electron-attachment-induced fragmentation of vapor-phase HCOF into HCO⁻ and neutral F / B2GP-PLYP-D3(BJ)//ωB97X-D3(BJ) (remark: not checked against measurements) / thermochemical threshold at 0 K 4.85 eV
loss of neutral SiH$_{3}$ on electron ionization of gas-phase Ga(SiH$_{3}$) to leave Ga⁺ and 2 free electrons / PBE0-D3(BJ)//ωB97X-D3(BJ) (remark: not checked against measurements) / thermochemical threshold at 0 K 8.27 eV